Calculated properties

| Compound | Space group | Theory | Mixing energy relative to AlAs and AlSb in the F-43m structure [meV/atom] |
|---|---|---|---|
| Al2SbAs | P-4m2 | optB88-vdW | 36.45 |